First-principles data

DFT (PBEsol) predicts that a 6-atom In cluster on Si(111), with one H on each top Si atom (lowest form found, unreacted with the surface) (remark: the same calculation in r2SCAN+rVV10 missed its lab check; a larger cell may hold a lower, longer shape; a cluster reacted with the surface in this method; the flat form may be barely stable, or a saddle) has an Eb = [n E_adatom/slab − E_cluster/slab − (n − 1) E_slab]/n of 0.76 eV and an Eb = (E_slab + n E_atom − E_cluster/slab)/n of 1.85 eV.

r²SCAN+rVV10//rev-vdW-DF2 gives the reaction Mo(C6H6)* → Mo(cyclo[CCHCHCHCHCH])* + H* on Si-terminated Mo3Si(110) (remark: this method puts whole depositions too far uphill) a reaction energy for separately adsorbed reactants and products of 0.52 eV.

r2SCAN meta-GGA gives N4Si3 (P63/m) (β-Si3N4 structure, uniaxial compression along [0001], all other stress components relaxed) (remark: past the peak, where the crystal may have given way; past the first instability in r2SCAN) a Si-N bond length (most elongated or least shortened bond) under a compressive strain of 26% of 1.753 Å.

r²SCAN+rVV10 gives polar orthorhombic (Pca21) ZrO2 with Ge on 6.25% of the cation sites ((111) film at +1% biaxial strain, one quasi-random Zr30Ge2O64 cell) a CN_eff(Ge) of 5.5, an average bond length of Ge of 1.917 Å, a CN_eff(Zr) of 6.4, an average bond length of Zr of 2.136 Å, a CN_eff(O) of 3.2 and an average bond length of O of 2.116 Å.

r2SCAN meta-GGA predicts that a substitutional Be atom in body-centered cubic W (remark: the same calculation in PBEsol missed its lab check) has a trace of the relaxation volume tensor of -4.6 Å³, a formation energy sensitivity to equibiaxial tensile strain in the (110) plane, ∂E_form/∂ε of 109 meV/% and a strain derivative of the defect formation energy under uniaxial tension along [100] of 43 meV/%.

PBE0-D3(BJ)//ωB97X-D3(BJ) predicts that the gas-phase dissociation InMe(NMe3) → InMe + NMe3 (remark: not checked against measurements) has a bond dissociation energy at 0 K of 0.47 eV.

r²SCAN+rVV10//rev-vdW-DF2 gives the reaction CH2CH* → C2H2* + H* on Ru/Si-terminated CsCl-type RuSi(110) (remark: not checked against measurements) a reaction energy for separately adsorbed reactants and products of 0.51 eV.

DFT (PBEsol) predicts that the Ti self-interstitial in intermetallic Al2Ti (Cmmm) (in the setting with a < b) (remark: the same calculation in r2SCAN missed its lab check on diffusion in compounds; a lower path may exist; may not be converged with the cell's size) has an Em along c of 1.34 eV and an activation energy for diffusion along c (formation + migration), stoichiometric crystal at 300 °C of 5.51 eV.

transition-state theory with Eckart tunneling on PBE0-D3(BJ)//ωB97X-D3(BJ) predicts that the gas-phase reaction Si(CH3)3(OCH3) + Si(OH)(OSiH3)3 → Si(CH3)3(OSi(OSiH3)3) + CH3OH (second reactant: a molecular model of a lone silanol; surface modeled: silica) (remark: not checked against measurements) has a decadic logarithm of the reaction rate constant in cm³ per molecule per second at 100 °C in the high-pressure limit of -30.2, a decadic logarithm of the reaction rate constant in cm³ per molecule per second at 200 °C in the high-pressure limit of -27.5, a decadic logarithm of the reaction rate constant in cm³ per molecule per second at 300 °C in the high-pressure limit of -25.8 and a decadic logarithm of the reaction rate constant in cm³ per molecule per second at 400 °C in the high-pressure limit of -24.5.

LAK on r²SCAN geometries gives an H atom (of a hydroxyl; nearest O at 1.033 and 1.51 Å; its O has Ga at 1.88 Å (which has 4 O), Zn at 2.03 Å (3 O), In at 2.30 Å (6 O)) at interstitial H (charge -1; as a hydroxyl; nearest metals Ga at 2.3 Å, Zn at 2.4 Å, Zn at 2.5 Å, Ga at 2.6 Å and In at 2.8 Å) in amorphous In-Ga-Zn oxide (In:Ga:Zn = 1:1:2) (remark: such values missed their lab check, which had only other elements; a learned potential made the glass; metals trap two of the electrons, and in HSE06 such forms are almost never as stable as charge +1; includes a lasting rearrangement of the glass) a ²H quadrupolar coupling constant (C_Q) of 0.123 MHz and an asymmetry parameter η of the electric field gradient tensor of 0.03.

r²SCAN+rVV10 predicts that wurtzite AlN ((0001) film at 0% biaxial strain, uniform polarization reversal through the layered hexagonal structure) has an average volume per cation in the transition-state structure of 18.31 Å³, a ratio of lattice constants c/a at the transition state of 1.414 and a theoretical energy gap (at the transition state) of 4.33 eV.

PBEsol on r²SCAN+rVV10 geometries gives rutile TiO2 with 2 Al for Ti and 1 O vacancy in 8 formula units (lowest arrangement found, (110) film clamped to the lattice of SnO2, space group P1, the ideal rutile cell's axes a ≤ b) (remark: this method missed its lab check) a high-frequency dielectric constant along a of 5.18, an optical dielectric constant along the b axis of 5.45 and an ε∞ along c of 5.87.